DFT results

formula; symmetry; system; theory; remark; result
Pd5Al3; Cmmm; -; r²SCAN; without LO-TO splitting; top optical phonon 359 cm-1
Gd6TeO12; R-3; -; LDA+U; -; mean electron mass 0.72 m_e
AgScMnCl6; P312; on the lattice of KScMnCl6; r²SCAN; -; net moment 0.56 μB/atom
Ti2Co; I4/mcm; in the Zr2Co lattice; HSE; -; density of states within about 0.2 eV of the Fermi level 0.767 states/eV per atom
Sn2GeSiAs4; I-42m; -; r²SCAN; without LO-TO splitting; top optical phonon 334 cm-1
LuNbS4; P2/c; -; r²SCAN+SOC; -; theoretical band gap 0.88 eV
WMoS3Se; P3m1; -; GFN1-xTB (tight binding); doubtful: it relaxed to a cell whose proportions differ from the given one's by over 8%; volume 17.7 Å³/atom
Sc2AsSe; P63/mmc; in the Sc2AsTe lattice; SCAN; -; density of states within about 0.2 eV of the Fermi level 0.556 states/eV per atom
Be2Zn4Se2TeS3; Cm; -; HSE; -; "mean distance from Te to its 4 nearest neighbours 2.489 Å; mean distance from S to its 4 nearest neighbours 2.329 Å"
CaLi2SiSTe3; Cm; -; GW (G0W0 from r²SCAN); -; theoretical band gap 2.34 eV
Ba4PI4Br; C2/m; (100) plane strained biaxially by +1.6%, remaining dimensions unchanged; revPBE0; -; theoretical band gap 3.25 eV
CaPdAuP2; I-4m2; -; r²SCAN; -; resistivity times mean free path, ρλ (along c) 17.02 10⁻¹⁶ Ω m²